r²SCAN molecular dynamics gives a lattice Si atom given an initial recoil energy in Si2N2O (sinoite structure, axes c < b < a, bonded to 3 N and 1 O, 200-atom cell at 0 K, kicked along [-1 0.3 -0.33], 23° from pointing at a bonded neighbour, on a line that passes 0.6 Å from the O atom 1.5 Å ahead, one trajectory after a recoil of 32.6 eV) a final number of nitrogen vacancies (V_N) of 0.00, a final number of oxygen vacancies (V_O) of 1, a final number of silicon vacancies (V_Si) of 0.00, a number of displaced atoms remaining (interstitial, off-site or antisite) of 1, a N_repl (same-species replacements) of 0.00 and a distance between the initial and final positions of the primary knock-on atom (PKA) of 0.3 Å.